Simulation summary

We ran r2SCAN+rVV10 on HfNbSe4 [P2/m] and found that its free-carrier plasma energy without interband screening is 3.24 eV, its minimum Drude plasma frequency over polarization directions is 1.11 eV, its energy of the lowest plasmon mode is 19.77 eV, its solar energy absorption of an opaque layer is 63 %, its luminous transmittance T_lum for a 10 nm thin film is 58 % and its width of the hyperbolic region is 0.41 eV.
When Zr4Ti2C3Sb3 [C2/c] is calculated with r²SCAN, the product of resistivity and electron mean free path along the least favourable axis is 27.4 ×10⁻¹⁶ Ω m².
We ran r²SCAN on Y2TaPt9 [P4/mmm] and found that its per-atom electron population of the occupied Y(4d) states is 2.2, its centre of gravity of the occupied Y 4d states with respect to the Fermi energy is -3.49 eV, its per-atom electron population of the occupied Ta(5d) states is 3.7, its centre of gravity of the occupied Ta 5d states with respect to the Fermi energy is -4.12 eV, its per-atom electron population of the occupied Pt(5d) states is 9.0 and its centre of gravity of the occupied Pt 5d states with respect to the Fermi energy is -3.41 eV.
When RhPtIn2 [P4/mmm] is calculated with r²SCAN, the product of resistivity and electron mean free path along the least favourable axis is 16.9 ×10⁻¹⁶ Ω m².
We ran r²SCAN on RbAgYF5 [C2/c] and found that its energy spacing of the two uppermost valence bands is 0.00 eV.
When Ti2MoPt [P4/mmm] is calculated with r²SCAN, the abs(CQ) for Mo is 3.80 MHz and the max. NQR freq. (Mo) is 1.14 MHz.
When CrTaO4 [Cmmm] is calculated with r2SCAN+U, the Cr spin moment magnitude (with SOC) is 2.45 Bohr magnetons.
When NbNi3Pt4 [I4/mmm] is calculated with r2SCAN + SOC, the magnetic anisotropy constant K is 0.88 MJ/m³ and the magnetic anisotropy energy (MAE) is 0.30 meV per magnetic atom.
We ran r2SCAN+rVV10 shifted to the HSE06 gap on CuAsS2 [Pnma] and found that its theoretical onset–gap separation (E_onset − E_gap) is 0.04 eV, its direct absorption onset at α = 10 μm⁻¹ is 2.27 eV, its α_dir(589 nm) is 7.5 per μm and its limiting efficiency of a 0.5-micrometre-thick solar cell based on the direct absorption spectrum is 31.3 %.
When CaLaAu3 [Cmcm] is calculated with r²SCAN, the L* value is 77, the CIE a* is 1, the b* coordinate in CIELAB colour space is 7 and the C*ab is 7.
We ran r²SCAN on V2CoGa [P4/mmm] and found that its mean Bader charge on vanadium atoms is 0.67 e, its mean Bader charge on cobalt atoms is -0.71 e and its mean Bader charge on gallium atoms is -0.64 e.
We ran r2SCAN+rVV10 on Ba2SnBi2 [Cmc21] and found that its theoretical minimum direct band gap is 0.49 eV and its theoretical band gap with SOC is 0.00 eV.